Formula & Space group & Method & Remark & Result \\
\hline
WRu$_{7}$ & P-6m2 & r²SCAN & - & highest lattice vibrational frequency 268 cm⁻¹; phonon band center 189 cm⁻¹; θ$_{D}$ (from mean phonon frequency) 364 K; largest gap in the phonon spectrum 0 cm⁻¹; vibrational zero-point energy 35.2 meV/atom; gravimetric heat capacity at constant volume (298 K) 0.208 J/g·K \\
Cs$_{2}$Li$_{3}$GaO$_{4}$ & Ibam & r²SCAN & - & highest lattice vibrational frequency 656 cm⁻¹; highest longitudinal-optic mode frequency at the Brillouin zone centre 647 cm⁻¹; phonon band center 313 cm⁻¹; θ$_{D}$ (from mean phonon frequency) 600 K; largest gap in the phonon spectrum 0 cm⁻¹; vibrational zero-point energy 58.2 meV/atom \\
SrGe$_{2}$P$_{2}$ & R-3m & r2SCAN+rVV10 & may be too low, without LO-TO splitting & highest lattice vibrational frequency 319 cm⁻¹ \\
Li$_{4}$SrN$_{2}$ & I4$_{1}$/amd & r²SCAN & - & highest lattice vibrational frequency 754 cm⁻¹; highest longitudinal-optic mode frequency at the Brillouin zone centre 754 cm⁻¹; phonon band center 362 cm⁻¹; θ$_{D}$ (from mean phonon frequency) 694 K; largest gap in the phonon spectrum 75 cm⁻¹; vibrational zero-point energy 67.3 meV/atom \\
rammelsbergite (nickel diarsenide) & Pnnm & r²SCAN & - & highest lattice vibrational frequency 293 cm⁻¹; phonon band center 198 cm⁻¹; θ$_{D}$ (from mean phonon frequency) 380 K; largest gap in the phonon spectrum 0 cm⁻¹; vibrational zero-point energy 36.8 meV/atom; gravimetric heat capacity at constant volume (298 K) 0.331 J/g·K \\
Gd6WO12 & R-3 & r²SCAN & - & highest lattice vibrational frequency 786 cm⁻¹; phonon band center 311 cm⁻¹; θ$_{D}$ (from mean phonon frequency) 597 K; largest gap in the phonon spectrum 111 cm⁻¹; vibrational zero-point energy 57.9 meV/atom; gravimetric heat capacity at constant volume (298 K) 0.290 J/g·K \\
BaMnB$_{2}$O$_{5}$ & P2$_{1}$/c & r2SCAN+U & - & highest lattice vibrational frequency 1460 cm⁻¹; highest longitudinal-optic mode frequency at the Brillouin zone centre 1460 cm⁻¹; phonon band center 501 cm⁻¹; θ$_{D}$ (from mean phonon frequency) 961 K; largest gap in the phonon spectrum 155 cm⁻¹; vibrational zero-point energy 93.2 meV/atom \\
Mg2RuH4 & Cmcm & r²SCAN & - & highest lattice vibrational frequency 1913 cm⁻¹; highest longitudinal-optic mode frequency at the Brillouin zone centre 1909 cm⁻¹; phonon band center 705 cm⁻¹; θ$_{D}$ (from mean phonon frequency) 1352 K; largest gap in the phonon spectrum 635 cm⁻¹; vibrational zero-point energy 131.1 meV/atom \\
La$_{2}$SF$_{4}$ & R-3m & r²SCAN & - & highest lattice vibrational frequency 430 cm⁻¹; highest longitudinal-optic mode frequency at the Brillouin zone centre 429 cm⁻¹; phonon band center 220 cm⁻¹; θ$_{D}$ (from mean phonon frequency) 422 K; largest gap in the phonon spectrum 12 cm⁻¹; vibrational zero-point energy 40.9 meV/atom \\
La$_{4}$Ge$_{3}$S$_{12}$ & R3c & r²SCAN & - & highest lattice vibrational frequency 422 cm⁻¹; highest longitudinal-optic mode frequency at the Brillouin zone centre 422 cm⁻¹; phonon band center 200 cm⁻¹; θ$_{D}$ (from mean phonon frequency) 384 K; largest gap in the phonon spectrum 73 cm⁻¹; vibrational zero-point energy 37.3 meV/atom \\
Sn$_{3}$WO$_{6}$ & C2/c & r2SCAN+rVV10 & - & highest lattice vibrational frequency 906 cm⁻¹; phonon band center 307 cm⁻¹; θ$_{D}$ (from mean phonon frequency) 590 K; largest gap in the phonon spectrum 77 cm⁻¹; vibrational zero-point energy 57.2 meV/atom; gravimetric heat capacity at constant volume (298 K) 0.315 J/g·K \\
Cu2(AsO4)Cl & P21/m & r²SCAN & - & highest lattice vibrational frequency 970 cm⁻¹; highest longitudinal-optic mode frequency at the Brillouin zone centre 970 cm⁻¹; phonon band center 337 cm⁻¹; θ$_{D}$ (from mean phonon frequency) 647 K; largest gap in the phonon spectrum 207 cm⁻¹; vibrational zero-point energy 62.7 meV/atom \\
langasite-type STGS & - & r²SCAN & - & highest lattice vibrational frequency 1037 cm⁻¹; highest longitudinal-optic mode frequency at the Brillouin zone centre 1034 cm⁻¹; phonon band center 396 cm⁻¹; θ$_{D}$ (from mean phonon frequency) 760 K; largest gap in the phonon spectrum 84 cm⁻¹; vibrational zero-point energy 73.6 meV/atom \\
Hg$_{3}$ZrSe$_{2}$Cl$_{6}$ & P2$_{1}$/c & r2SCAN+rVV10 & - & highest lattice vibrational frequency 333 cm⁻¹; highest longitudinal-optic mode frequency at the Brillouin zone centre 333 cm⁻¹; phonon band center 137 cm⁻¹; θ$_{D}$ (from mean phonon frequency) 264 K; largest gap in the phonon spectrum 30 cm⁻¹; vibrational zero-point energy 25.6 meV/atom \\
monoclinic (NH4)2SrFe(CN)6·2H2O & C2/c & r2SCAN+rVV10 & - & highest lattice vibrational frequency 3746 cm⁻¹; phonon band center 1008 cm⁻¹; θ$_{D}$ (from mean phonon frequency) 1933 K; largest gap in the phonon spectrum 1039 cm⁻¹; vibrational zero-point energy 187.4 meV/atom; gravimetric heat capacity at constant volume (298 K) 1.10 J/g·K \\
LaV(PO$_{4}$)$_{2}$ & C2 & r2SCAN+U & - & highest lattice vibrational frequency 1197 cm⁻¹; highest longitudinal-optic mode frequency at the Brillouin zone centre 1188 cm⁻¹; phonon band center 480 cm⁻¹; θ$_{D}$ (from mean phonon frequency) 921 K; largest gap in the phonon spectrum 236 cm⁻¹; vibrational zero-point energy 89.3 meV/atom \\
barium magnesium pyrophosphate & P2$_{1}$/c & r²SCAN & - & highest lattice vibrational frequency 1226 cm⁻¹; highest longitudinal-optic mode frequency at the Brillouin zone centre 1226 cm⁻¹; phonon band center 481 cm⁻¹; θ$_{D}$ (from mean phonon frequency) 922 K; largest gap in the phonon spectrum 168 cm⁻¹; vibrational zero-point energy 89.4 meV/atom \\
beta-PrZnPO & R-3m & r²SCAN & - & highest lattice vibrational frequency 525 cm⁻¹; highest longitudinal-optic mode frequency at the Brillouin zone centre 525 cm⁻¹; phonon band center 231 cm⁻¹; θ$_{D}$ (from mean phonon frequency) 442 K; largest gap in the phonon spectrum 19 cm⁻¹; vibrational zero-point energy 42.9 meV/atom \\
BaGa$_{2}$B$_{2}$O$_{7}$ & Cmcm & r²SCAN & - & highest lattice vibrational frequency 1443 cm⁻¹; highest longitudinal-optic mode frequency at the Brillouin zone centre 1443 cm⁻¹; phonon band center 493 cm⁻¹; θ$_{D}$ (from mean phonon frequency) 946 K; largest gap in the phonon spectrum 186 cm⁻¹; vibrational zero-point energy 91.7 meV/atom \\
Ni$_{3}$Ga$_{7}$ & Im-3m & r²SCAN & - & highest lattice vibrational frequency 303 cm⁻¹; phonon band center 158 cm⁻¹; θ$_{D}$ (from mean phonon frequency) 304 K; largest gap in the phonon spectrum 0 cm⁻¹; vibrational zero-point energy 29.4 meV/atom; gravimetric heat capacity at constant volume (298 K) 0.355 J/g·K \\
CoAl$_{3}$ & Pnma & r²SCAN & - & highest lattice vibrational frequency 438 cm⁻¹; phonon band center 261 cm⁻¹; θ$_{D}$ (from mean phonon frequency) 500 K; largest gap in the phonon spectrum 0 cm⁻¹; vibrational zero-point energy 48.5 meV/atom; gravimetric heat capacity at constant volume (298 K) 0.619 J/g·K \\
sodium tetrafluoroaurate & I4/mcm & r²SCAN & - & highest lattice vibrational frequency 631 cm⁻¹; highest longitudinal-optic mode frequency at the Brillouin zone centre 626 cm⁻¹; phonon band center 258 cm⁻¹; θ$_{D}$ (from mean phonon frequency) 495 K; largest gap in the phonon spectrum 246 cm⁻¹; vibrational zero-point energy 48.0 meV/atom \\
Cs2RbAs2Cl9 & P-3m1 & r2SCAN+rVV10 & - & highest lattice vibrational frequency 318 cm⁻¹; phonon band center 125 cm⁻¹; θ$_{D}$ (from mean phonon frequency) 239 K; largest gap in the phonon spectrum 0 cm⁻¹; vibrational zero-point energy 23.2 meV/atom; gravimetric heat capacity at constant volume (298 K) 0.409 J/g·K \\
CaZn$_{2}$F$_{6}$ & P-31m & r²SCAN & - & highest lattice vibrational frequency 491 cm⁻¹; highest longitudinal-optic mode frequency at the Brillouin zone centre 491 cm⁻¹; phonon band center 252 cm⁻¹; θ$_{D}$ (from mean phonon frequency) 483 K; largest gap in the phonon spectrum 0 cm⁻¹; vibrational zero-point energy 46.9 meV/atom \\